Computed values

Si(100)(2×1)-Cl, one Cl atop each dimer atom, etch step (*Si)2GeCl2 + Cl2(g) → (*Si)GeCl3 + *SiCl (Cl2 breaking the Ge-Si back bond; once the site has reacted with 1 Cl2; Ge in place of the reacting Si atom), 1.18 nm² cell; RPBE//r2SCAN+rVV10 (remark: not checked against measurements; includes the strain of a crowded layer); adsorption energy before reaction (negative if bound) 0.09 eV; reaction energy (from the separated reactants to the product) -1.13 eV
amorphous SiO2 surface with OSiMe3 and OH coverages of 2.1 and 2.1 nm⁻², respectively, etch step (*O)3Si(OH) + HF(g) → (*O)3SiF + H2O(g) (HF replacing OH), at the Si that starts bonded to O at 1.60, O at 1.61, O at 1.62 and O at 1.65 Å, whose 1.62 Å bond breaks, 1.45 nm² cell; r2SCAN+rVV10 (remark: not checked against measurements; one patch of a glass that a learned potential made; one site of one small amorphous model); adsorption energy before reaction (negative if bound) -0.57 eV; reaction energy (from the separated reactants to the separated products) -0.15 eV; reaction energy (from the separated reactants to the adsorbed products, before desorption) -0.76 eV; desorption energy of the gaseous product 0.61 eV